yttrium and vanadium co-doped ZrO2, monoclinic P21/c polymorph, 3.12% and 3.12% of cation sites respectively, zero stress, one Zr30YVO64 special quasirandom structure (SQS) | r²SCAN+rVV10 | mean Bader charge of Y 2.24 e | mean Bader charge of Zr 2.68 e | mean Bader charge of V 2.36 e | mean Bader charge of O -1.33 e
the gas-phase ion-pair formation e⁻ + WO2(OEt)2 → WO2(OEt)⁻ + OEt⁺ (rearranged) + e⁻ | B2GP-PLYP-D3(BJ)//ωB97X-D3(BJ) (remark: not checked against measurements) | thermochemical threshold energy at 0 K 9.08 eV
wurtzite-type Ga0.75Sc0.25N with indium substituted on 16.7% of the cation sites, zero stress, one Ga28Sc12In8N48 special quasirandom structure (SQS) | r²SCAN+rVV10 (remark: not checked against measurements) | static permittivity perpendicular to c (at fixed strain) 10.73 | static permittivity along c (at fixed strain) 12.78
Si(OSiH3)2F–OSiH3 + H2O (aqueous Si–O cleavage, SiO2 cluster model), associative route in pure H₂O, 3 explicit waters in addition to the reactants | r²SCAN-D4/SMD//B3LYP-D4 (remark: this method missed its lab check; the change with temperature is unreliable) | log10 of the Eyring rate per bond in s⁻¹ (80 °C, in pure water) 3.7 | log10 of the Eyring rate per bond in s⁻¹ (160 °C, in pure water) 3.7